DFT results

| Crystal | Space group | System | Functional | Energy of cleavage [J/m2] |
|---|---|---|---|---|
| Ni2SnTe2 | P63/mmc | sheet, 3 layers | r2SCAN+D3(BJ) | 0.66 |